Compound; Space group; Method; Calculated VBM–CBM gap [eV]
PbMg7Zn56O64; Cm; r2SCAN meta-GGA; 1.1